Calculated properties

Formula, Case, Functional, Remark, Result
wurtzite Al₀.₆₇Sc₀.₃₃N(0001) capacitor with short-circuited Pt(111) electrodes, "8 cation planes thick, ordered alloy with zigzag chains of the rarer cation, fcc Pt strained to fit the film, abrupt single-domain model, with Mo in place of the metal of the electrode's first plane at its top interface, polarized toward the top interface, planes counted from the interface that the polarization points away from", r²SCAN+rVV10, not checked against measurements; an electrode reconstructed, out-of-plane polar displacement of cations relative to anions in cation layer 7 0.49 angstrom; out-of-plane polar displacement of cations relative to anions in cation layer 8 0.53 angstrom
short-circuited capacitor of tetragonal P4mm PbZr₀.₅Ti₀.₅O₃(001) with TiN(001) electrodes, "16 cation planes thick, ending in (Zr,Ti)O2 below and PbO above, ordered alloy, rock-salt TiN strained to fit the film, abrupt single-domain model, polarized toward the top interface, planes counted from the interface that the polarization points away from", r²SCAN+rVV10, not checked against measurements; the electrode is strained by up to 5.5%, out-of-plane polar displacement of cations relative to anions in cation layer 7 0.36 angstrom; out-of-plane polar displacement of cations relative to anions in cation layer 8 0.49 angstrom; out-of-plane polar displacement of cations relative to anions in cation layer 9 0.36 angstrom; out-of-plane polar displacement of cations relative to anions in cation layer 10 0.49 angstrom; out-of-plane polar displacement of cations relative to anions in cation layer 11 0.36 angstrom; out-of-plane polar displacement of cations relative to anions in cation layer 12 0.49 angstrom
wurtzite Al₀.₆₇Sc₀.₃₃N(0001) capacitor with short-circuited W(110) electrodes, "8 cation planes thick, ordered alloy with zigzag chains of the rarer cation, bcc W strained to fit the film, abrupt single-domain model, with 1/3 N added for each outermost cation at its top interface, polarized away from the top interface, planes counted from the interface that the polarization points away from", r²SCAN+rVV10, not checked against measurements, out-of-plane polar displacement of cations relative to anions in cation layer 7 0.51 angstrom; out-of-plane polar displacement of cations relative to anions in cation layer 8 0.54 angstrom
short-circuited IrAl/PbZr₀.₅Ti₀.₅O₃/IrAl (001) heterostructure with Ir-terminated IrAl and with PbZr₀.₅Ti₀.₅O₃ in the tetragonal P4mm phase, "16 cation planes thick, ending in (Zr,Ti)O2 below and PbO above, ordered alloy, CsCl-type IrAl strained to fit the film, abrupt single-domain model, polarized away from the top interface, planes counted from the interface that the polarization points away from", r²SCAN+rVV10, not checked against measurements; the electrode is strained by up to 5.7%, out-of-plane polar displacement of cations relative to anions in cation layer 7 0.40 angstrom; out-of-plane polar displacement of cations relative to anions in cation layer 8 0.30 angstrom; out-of-plane polar displacement of cations relative to anions in cation layer 9 0.40 angstrom; out-of-plane polar displacement of cations relative to anions in cation layer 10 0.30 angstrom; out-of-plane polar displacement of cations relative to anions in cation layer 11 0.40 angstrom; out-of-plane polar displacement of cations relative to anions in cation layer 12 0.30 angstrom
shorted capacitor of wurtzite Al0.67Sc0.33N (0001) on Pt(111) and under Nb-ended NbN(111), "8 cation planes thick, ordered alloy with zigzag chains of the rarer cation, fcc Pt and rock-salt NbN strained to fit the film, abrupt single-domain model, polarized away from the top interface, planes counted from the interface that the polarization points away from", r²SCAN+rVV10, not checked against measurements; the top electrode is strained by up to 5.0%, out-of-plane polar displacement of cations relative to anions in cation layer 7 0.53 angstrom; out-of-plane polar displacement of cations relative to anions in cation layer 8 0.58 angstrom
a shorted capacitor of wurtzite AlN (0001) between Cr(001) electrodes, "8 cation planes thick, bcc Cr strained to fit the film, abrupt single-domain model, planes counted from the interface that the polarization points away from", r²SCAN+rVV10, not checked against measurements, out-of-plane polar displacement of cations relative to anions in cation layer 7 0.59 angstrom; out-of-plane polar displacement of cations relative to anions in cation layer 8 0.62 angstrom